r2SCAN predicts that CaRh2Al2 (P4/mbm, No. 127) has a ratio of absorption cross-section to particle volume for a small sphere suspended in water at wavelengths of 400 to 700 nm of 18 μm²/μm³ and a ratio of absorption cross-section to particle volume for a small sphere suspended in water at wavelengths of 700 to 1350 nm of 6.9 μm²/μm³.
r2SCAN gives CaAg3In3 (Pmmn) a ratio of absorption cross-section to particle volume for a small sphere suspended in water at wavelengths of 400 to 700 nm of 16 μm²/μm³ and a ratio of absorption cross-section to particle volume for a small sphere suspended in water at wavelengths of 700 to 1350 nm of 3.4 μm²/μm³.
r2SCAN predicts that ScPSe (Pnma, No. 62) has a ratio of absorption cross-section to particle volume for a small sphere suspended in water at wavelengths of 400 to 700 nm of 6.3 μm²/μm³ and a ratio of absorption cross-section to particle volume for a small sphere suspended in water at wavelengths of 700 to 1350 nm of 2.0 μm²/μm³.
r2SCAN predicts that SrCaPd2Sn4 (Amm2) has a ratio of absorption cross-section to particle volume for a small sphere suspended in water at wavelengths of 400 to 700 nm of 16 μm²/μm³ and a ratio of absorption cross-section to particle volume for a small sphere suspended in water at wavelengths of 700 to 1350 nm of 8.2 μm²/μm³.